First-principles data

r2SCAN+rVV10 predicts that a surface Ti atom (bonded to 5 N, and to F of the adsorbate; level with the adsorbate-free surface's top heavy atom; one of 4 alike) beside intact adsorbed TiF4 on bare TiN(100) surface (adsorbed at an areal density of 0.86/nm²) has a d_min(Ti–N) of 2.04 Å, a longest Ti–N bond of 2.20 Å and a surface–adsorbate Ti–F bond length of 2.11 Å.